First-principles data

formula  space group  system  theory  remark  result
InRh2Pu2  P4/mbm  (100) face, 11.1-Å-thick slab  r2SCAN  -  D(E) averaged from about 0.2 eV below to about 0.2 eV above EF 1.212 states/eV per atom; spin polarisation in the vicinity of the Fermi level 57.64 %; maximum local spin moment 4.899 μ_B
AlK2F6  -  slab model of the (10-10) surface, around 10 Å in thickness, indices relative to the ordered structure's axes  TM  -  WF 7.42 eV
SnPbS2  P3m1  neutral interstitial hydrogen atom (H_i), 36 atoms per supercell  rVV10  -  largest host-atom relaxation distance 0.561 Å
AlAuTi  F-43m  scandium substitutional on titanium (ScTi), 1 in every 8 substituted  optB88-vdW  doubtful: it includes the strain energy of another functional's geometry  energy of substitution -0.34 eV
PbSnZn2As2Sb2  C2  -  SevenNet-0 (machine-learned potential)  doubtful: it relaxed to a cell whose proportions differ from the given one's by over 8%  compression modulus 39 GPa
Au6RuHf2  C2/m  (001) face, 6.2-Å-thick slab  HSE06  -  D(E) averaged from about 0.2 eV below to about 0.2 eV above EF 0.494 states/eV per atom
RuSrGe3  P6_3/mmc  (11-20) face, 12.3-Å-thick slab  HSE06  -  D(E) averaged from about 0.4 eV below to about 0.4 eV above EF 0.337 states/eV per atom
In2IrO6  P4_2/mnm  -  HSE06  doubtful  computed band gap Eg 1.02 eV
Al4GaLa3O12  Cm  -  rMS-RPBEl  -  computed band gap Eg 4.13 eV
Ir2PdSn4  R-3m  (10-11) surface, 7.2 Å film  r2SCAN  -  D(E) averaged from about 0.2 eV below to about 0.2 eV above EF 0.491 states/eV per atom
NiRu  P3m1  (11-20) face, 3.9-Å-thick slab  MACE-MPA-0 (machine-learned potential)  -  surface formation energy 2.47 J m-2
MgGeP2  I-42d  niobium substitutional on germanium (NbGe), 1 in every 8 substituted  PBEsol+DMFT  -  maximum dynamically screened moment of a d shell in the paramagnetic state 0.822 μ_B; instantaneous d-shell moment (maximum over sites) 1.785 μ_B
Cs2NiCl5  I4mm  (100) surface, 7.2 Å film  PBEsol  -  total magnetic moment per atom 0.12 μ_B/atom
TiZrAs  I4/mmm  -  r2SCAN+SOC  -  D(E) averaged from about 0.2 eV below to about 0.2 eV above EF 0.496 states/eV per atom
ilmenite-type SnZnO3  R-3  (11-20) face, 10.6-Å-thick slab  HSE06  -  ionisation energy 8.08 eV
LaZrNO2  Pnma  neutral N interstitial, 40-atom cell  BEEF-vdW  -  total magnetization of the cell 1 μ_B; maximum local spin moment 0.269 μ_B
SnHgLi2S3Te  Cm  -  PBEsol  -  formation energy from the elements -0.66 eV per atom
L21 AlFeCo2  -  lithium substitutional on cobalt (LiCo), with 25% lithium  PBEsol  -  D(E) averaged from about 0.4 eV below to about 0.4 eV above EF 0.501 states/eV per atom; spin polarisation in the vicinity of the Fermi level -13.66 %; total magnetization of the cell 8.004 μ_B; maximum local spin moment 2.577 μ_B
InAuNiPd  Pmmm  -  PBEsol  -  D(E) averaged from about 0.4 eV below to about 0.4 eV above EF 0.442 states/eV per atom
Zn3Cd5Se8  Cm  neutral missing cadmium atom (VCd) (site 4 of 5), supercell size: 32 atoms, reference: pure elements  PBEsol  -  defect formation enthalpy ΔHf 3.02 eV
Ca2Ta2O7  Fd-3m  Er substituting for Ca, 1 in 8  SevenNet-l3i5 (machine-learned potential)  -  energy of substitution -0.98 eV
Fe2Pt3  Fdd2  (010) surface, 6.5 Å film  MS-PBEl  -  D(E) averaged from about 0.2 eV below to about 0.2 eV above EF 0.696 states/eV per atom; spin polarisation in the vicinity of the Fermi level -32.52 %; maximum local spin moment 3.313 μ_B
FeTaSi  Pnma  (100) face, 6.1-Å-thick slab  PET-OMat-S (machine-learned potential)  -  surface formation energy 2.97 J m-2
Lu4Te3O4  C2/m  -  B1WC  doubtful: the k-mesh, or the interpolation on it, may be too coarse  median energy of optical excitations 3.274 eV